Simulation summary

Q: What does a hydrogen-like model (on r²SCAN's band mass) give for Naᵢ in BaSr₃Ti₄O₁₂ in I4mm, #107 (remark: a hydrogen-like estimate)?
A: The depth of the donor charge transition level from the CBM is 0.00 eV and the depth of the defect's deepest level from the nearer band edge is 0.00 eV.

Q: What does r²SCAN+D3, from the elastic constants give for TiTe7S16 in R-3m?
A: The polycrystalline P-wave velocity V_P is 3.74 km/s, the transverse elastic wave velocity v_t of the polycrystalline material is 2.14 km/s and the θ_D from the elastic constants C_ij is 216 K.

Task: estimate the r²SCAN with independent particles and HSE06's gap result for MgBeSe₂ in I4̄2d, #122 (gap: HSE06, wavelength: 589, thickness: 500).
Answer: variation of the optical absorption onset with polarisation 0.06 eV, α at λ = 589 nm 0.00 per μm, photovoltaic efficiency limit for an absorber thickness of 500 nm 0.0 %, ion-clamped dielectric constant within the independent-particle approximation (IPA) 4.96 and Abbe number 21.0

Task: estimate the DFT-r2SCAN result for a single molybdenum impurity atom in Hf₄InN in P2/m, #10.
Answer: solution energy of Mo 0.63 eV, molybdenum solution energy E_sol at saturation 1.03 eV and Mo solute misfit volume ΔV -5.2 Å³

Task: estimate the DFT-r2SCAN result for Ca₂AlNbO₆ in P2₁/c, #14.
Answer: clamped-ion permittivity ε_∞ computed with the r2SCAN functional 4.24

Task: estimate the DFT-HSE06 result for K₂SiP₂ in Ibam, #72.
Answer: calculated E_g^dir 2.56 eV, ρ 2.05 g/cm³ and formation energy ΔE_cp relative to the most competing phases -113 meV atom⁻¹

Task: estimate the DFT-HSE06 result for IrAsSe in P2₁3, #198.
Answer: calculated bandgap 2.13 eV

Q: What does DFT-r2SCAN give for a (101̄2) slab of Sc₅Si₃ in P6₃/mcm, #193?
A: The electron work function is 3.72 eV.

Task: estimate the DFT-r2SCAN result for β1-NiZn.
Answer: E_form -0.25 eV per atom

Q: What does DFT-r2SCAN give for Zr₄O₅N₂ in I4cm, #108?
A: The E_form is -3.13 eV per atom.

Q: What does DFT-r2SCAN give for MgCd₂ZnTe₄ in I4̄, #82?
A: The clamped-ion permittivity ε_∞ computed with the r2SCAN functional is 6.80.

Q: What does DFT-HSE06 give for double perovskite Sr₂YSbO₆?
A: The calculated E_g^dir is 5.93 eV and the calculated band gap including spin-orbit coupling is 5.87 eV.

Q: What does DFT-r2SCAN give for Co₃Ge₅Si in C2/m, #12?
A: The modulus of rigidity is 57 GPa and the Young's modulus E is 148 GPa.

Q: What does a search for surface states (r²SCAN) give for InAlO3 in P63/mmc?
A: The calculated intrusion of empty surface bands into the bulk gap is 0.57 eV, the calculated extension of filled surface states into the gap from the valence band edge is 0.64 eV and the calculated part of the energy gap E_g taken up by surface states is 1.21 eV.

Q: What does r²SCAN+rVV10 give for CdAlSbTe in R3m (no spin)?
A: The ρ is 5.10 g/cm³ and the cohesive energy (E_coh) is 2.95 eV per atom.

Task: estimate the DFT-r2SCAN result for Pr₂ZnBi₄ in P4̄m2, #115.
Answer: modulus of rigidity 29 GPa and Young's modulus E 75 GPa